Computed values

[HISS] Cd6S3Se2Te (P3m1): theoretical min. direct gap = 1.104 eV, harmonic mean of the directional hole effective masses = 0.355 mₑ